First-principles data

Au2TaAl [P4mm]
functional: r²SCAN
Ta-site Vzz: 12.9 ×10²¹ V/m²
quadrupole asymmetry parameter for tantalum: 0.00
absolute value of the nuclear quadrupole coupling constant of tantalum: 991 MHz
max. NQR freq. (Ta): 212 MHz
Al-site Vzz: -0.74 ×10²¹ V/m²
quadrupole asymmetry parameter for aluminum: 0.00

monoclinic InYCsSe3 [P21/m, No. 11]
functional: r2SCAN+rVV10
Cs-site Vzz: -6.50 ×10²¹ V/m²
quadrupole asymmetry parameter for cesium: 0.74
absolute value of the nuclear quadrupole coupling constant of cesium: 0.539 MHz
max. NQR freq. (Cs): 0.109 MHz
Y-site Vzz: 1.87 ×10²¹ V/m²
quadrupole asymmetry parameter for yttrium: 0.03

orthorhombic In2ScY [Pmmm, No. 47]
functional: r²SCAN
In-site Vzz: -12.4 ×10²¹ V/m²
quadrupole asymmetry parameter for indium: 0.11
absolute value of the nuclear quadrupole coupling constant of indium: 231 MHz
max. NQR freq. (In): 38.5 MHz

orthorhombic CuSrP2 [Cmcm, No. 63]
functional: r²SCAN
Sr-site Vzz: 1.40 ×10²¹ V/m²
quadrupole asymmetry parameter for strontium: 0.19
absolute value of the nuclear quadrupole coupling constant of strontium: 10.3 MHz
max. NQR freq. (Sr): 1.72 MHz
Cu-site Vzz: -1.20 ×10²¹ V/m²
quadrupole asymmetry parameter for copper: 0.35

cubic Laves phase Ir2Ca
functional: r²SCAN
Ca-site Vzz: 0.00 ×10²¹ V/m²

Ba2VO3(PO4) [Cm]
functional: r²SCAN
Ba-site Vzz: 10.4 ×10²¹ V/m²
quadrupole asymmetry parameter for barium: 0.47
absolute value of the nuclear quadrupole coupling constant of barium: 59.1 MHz
max. NQR freq. (Ba): 30.6 MHz
V-site Vzz: 3.19 ×10²¹ V/m²
quadrupole asymmetry parameter for vanadium: 0.17

rhombohedral NpY3Cs4Te8 [R-3m, No. 166]
functional: r2SCAN+rVV10
Y-site Vzz: -1.41 ×10²¹ V/m²
quadrupole asymmetry parameter for yttrium: 0.86

K5SnAs3 [P21/c]
functional: r2SCAN+rVV10
Sn-site Vzz: -6.63 ×10²¹ V/m²
quadrupole asymmetry parameter for tin: 0.81